First-principles data

According to HSE06, monoclinic Cu2O3S [P21/c] (-1.6% (010) biaxial strain) has a calculated band gap E_g of 3.29 eV. At the DD-RSH-CAM level, rhombohedral AlB2LaO6 [R-3] shows a calculated band gap E_g of 9.08 eV.